DFT results

r2SCAN+rVV10 predicts that the reaction Mo(CO)6 → Mo(CO)5* + CO at a full inhibitor layer of CF3COOH (bound by CF3COOH + OH* → C2O2F3* + H2O; 3.4 per nm²), less one molecule per cell, on amorphous SiO2 with 4.1 OH per nm² (1.45 nm² cell) (remark: not checked against measurements; one patch of a glass that a learned potential made; the slab has a lower form) has a transition-state energy referenced to the reactants at infinite separation of 0.76 eV, a surface reaction barrier starting from the adsorbed state of 1.44 eV, an E$_{TS}$(inhibited) − E$_{TS}$(uninhibited), each at its best site of 0.38 eV, a ΔE, separated reactants → adsorbed products of 0.38 eV and an energy of the separated products relative to the separated reactants of 0.60 eV.
harmonic transition-state theory on r2SCAN+rVV10//rev-vdW-DF2 predicts that transfer of the cyclo-C(CH$_2$CH$_3$)CCHCHCH ligand from the Ru adatom of Ru(cyclo-C(CH$_2$CH$_3$)CCHCHCH)* to the Ru(10$\bar{1}$5) surface (remark: the same calculation in rev-vdW-DF2 missed its lab check on barriers; no saddle, and the path may rise further) has a log10 k$_f$(200 °C) in s⁻¹ of 3.9, a log10 k$_f$(300 °C) in s⁻¹ of 5.5, a log10 k$_f$(400 °C) in s⁻¹ of 6.6 and a log10(k$_{rev}$/s⁻¹) at 300 °C, per site at unit coverages of 4.8.
r2SCAN+rVV10//rev-vdW-DF2 predicts that BH$_2$N(CH$_3$)$_2$(ads) → BHN(CH$_3$)$_2$(ads) + H(ads) on the Mo(321) surface (remark: not checked against measurements) has a surface reaction energy ΔE, each adsorbate in its own cell of -0.55 eV.
HSE06 gives W substituting for Hf (W$_{Hf}$) in baddeleyite-type HfO$_2$ (charge 0, spin 1, about C1 symmetry, nucleus: W with 7 O at 2.02 to 2.19 Å, part of the defect and with the most spin) (remark: transition-metal guests' couplings missed their lab check; much of the isotropic part may be the PAW potential's error; the PAW potential made test molecules' isotropic parts too large; the orbital term is left out, and may be large; the isotropic part lacks core polarization; in a test radical the isotropic part was over 25% off the all-electron value) an isotropic component of the ¹⁸³W hyperfine interaction of -179 MHz.
r2SCAN+rVV10 predicts that the etch step *Al + *OH + HF(g) → *Al-F + H2O(g) (HF turning OH into H2O) on AlN(10$\bar{1}$0) surface with one OH on every surface Al atom and one H on every surface N atom (A$_{cell}$ = 0.93 nm²) (remark: the surface is metastable, as it has a lower form) has a computed thin-slab bandgap (before the etch step, surface states included) of 5.09 eV, a computed E$_{gap}$ (thin slab, incl. surface states, TS) of 5.10 eV and a computed gap between the highest occupied and lowest unoccupied levels of the thin slab, surface states included, after the step and loss of any gaseous product of 5.11 eV.
HSE06+D3(BJ) gives Cl on S's site near the interface of amorphous HfO2 on monolayer MoS2 (1.3 Å from interface 1 in monolayer MoS$_2$) (remark: one site in one model; includes a wider rearrangement of the stack; this method missed its lab check) a (+1/0) charge transition level above the VBM of monolayer MoS$_2$ of 1.65 eV.
ωB97M-V without VV10//ωB97X-D3(BJ) predicts that gaseous tBuBr (name: tert-butyl bromide) has a molecular dipole moment of 2.25 D and a mean static electronic polarisability of 11.1 Å^3.
LAK on r2SCAN geometries predicts that an O atom (bonded to 1 In and 3 Zn; 2.53 Å from the defect) at interstitial H (charge -1; as H on metal; nearest metals Zn at 1.7 Å, Zn at 1.7 Å, Zn at 1.8 Å, Zn at 2.8 Å and In at 3.2 Å) in amorphous In-Zn-O with In:Zn = 1:2 (remark: such values missed their lab check; a learned potential made the glass; it may ionize in a larger cell; usually not the lowest form at this charge) has a ¹⁷O quadrupole coupling constant (C_Q) of 2.51 MHz.
a collision-limit estimate on r2SCAN-D4//PBE0-D3(BJ) predicts that the gas-phase reaction InCl2(NiPr2) → InCl2 + NiPr2 (remark: not checked against measurements) has a log10 k$_∞$ (s⁻¹), upper bound, 200 °C of -3.1, a log10 k$_∞$ (s⁻¹), upper bound, 300 °C of 0.9 and a log10 k$_∞$ (s⁻¹), upper bound, 400 °C of 3.7.
r2SCAN gives an O atom (bonded to 3 In and 1 Zn; 2.78 Å from the defect) at an O vacancy holding one H (charge -1; as H on metal; the missing O was bonded to 2 In and 2 Zn; nearest metals Zn at 2.1 Å, In at 2.2 Å, In at 2.3 Å, Zn at 2.3 Å and Ga at 3.4 Å) in reduced-density amorphous InGaZnO$_4$ (ρ = 5.24 g cm⁻³) (remark: not checked against measurements; a learned potential made the glass; it may ionize in a larger cell; metals trap two of the electrons, and in HSE06 such forms are almost never as stable as charge +1; without the cell's charged background, about 0.2 eV higher per unit of positive charge; with the core hole its sign may differ) an initial-state ΔBE(O 1s) vs. the O mean in the defect-free film of 0.32 eV and an initial-state oxygen 1s core-electron binding energy minus that of the same atom without the defect of 0.33 eV.
harmonic transition-state theory on RPBE//rev-vdW-DF2 gives the reaction Co(EtCp)* → Co* + (EtCp)* on Si-terminated CoSi2(111) (remark: no saddle was found on the path) a log10 k$_f$(200 °C) in s⁻¹ of -1.7, a log10 k$_f$(300 °C) in s⁻¹ of 1.1, a log10 k$_f$(400 °C) in s⁻¹ of 3.1 and a log10(k$_{rev}$/s⁻¹) at 300 °C, per site at unit coverages of 10.7.
ωB97M(2)//PBE0-D3(BJ) predicts that the gas-phase reaction Ga(CF3)Cl2 → Ga(CF3)Cl + Cl (remark: not checked against measurements) has a ΔH$_{diss}$(298 K) of the bond of 413.4 kJ mol⁻¹.